Computed values

At the PET-MAD-S 1.6 (machine-learned potential) level, ordered GaSb0.75P0.25 [P-43m] shows an energy of mixing ΔE_mix (reference states: GaP and GaSb, both in space group F-43m) of 51.67 meV atom⁻¹. According to r²SCAN, ordered Hf2ZrAl0.5Ga0.5 [Pmm2] has a mean Ga–neighbor distance (12 nearest neighbors) of 3.073 angstrom.